GGA-PBEsol gives Al2InGaO6 (space group R3, rhombohedral) (at the lattice parameters of Sc2InGaO6) (remark: without LO-TO splitting) a top zone-centre optical mode of 547 cm-1.
r²SCAN predicts that Ti3W3Al2C4 (space group P-3m1, trigonal) has a formation energy per atom of -0.56 eV atom⁻¹.